Computed values

NbSe4 (P-1) / r2SCAN+rVV10 / heat of formation: -0.61 eV atom⁻¹
Ge2SeS (P21/m) / Boltzmann equation in r2SCAN+rVV10 / coherence fraction κC/(κP + κC) at 300 K from r2SCAN BTE calculations: 2.00 % / ratio of largest to smallest principal lattice thermal conductivity at 300 K from the phonon Boltzmann equation at the r²SCAN level: 6.77 / lowest directional κL at 300 K (r2SCAN, phonon BTE): 1.23 W/(m·K) / average frequency-normalised phonon linewidth at 300 K (Boltzmann transport, r2SCAN): 1.30 % / average lattice thermal conductivity at 300 K from the Boltzmann transport equation with r2SCAN: 4.24 W/(m·K)
VNi (P4/mmm) / r2SCAN meta-GGA / heat of formation: -0.18 eV atom⁻¹
SrPdTl2 (Cmcm) / r2SCAN meta-GGA / ρ_calc: 9.68 g/cm^3 / energy relative to competing phases: -27 meV atom⁻¹ / atomisation energy per atom: 3.00 eV atom⁻¹ / electronic density of states at the Fermi level N(EF): 0.53 per eV per atom
Ti4CuGa3Ge2 (P2/m), spin-orbit: if heavy / phonons alone in r2SCAN, at 300 K / phonon-limited electrical resistivity at 300 K (r2SCAN, including any spin-orbit correction): 38.54 uOhm cm / r2SCAN electron mean free path at 300 K, including any spin-orbit correction: 4.7 nm
IrAl3 (P63/mmc), wavelength: 633, thickness: 10 / r2SCAN meta-GGA / b* color value (+ yellow, − blue): 0.0 / C*ab: 0.0 / flat-surface solar absorptance: 62 % / light transmittance τv of a layer of thickness 10 nm under daylight illumination: 37 % / width of the hyperbolic energy window: 0.00 eV / difference in %R between polarizations (λ = 633 nm): 4 points
Ca3In2O6 (Pmc21) / DD-r2SCANH with spin-orbit coupling / energy by which the lowest direct gap exceeds the band gap with the DD-r2SCANH functional: 0.00 eV
Cu5Si (pentacopper silicide) (P-62m), (10-10) surface plane / r2SCAN meta-GGA / specific surface energy: 1.51 J/m²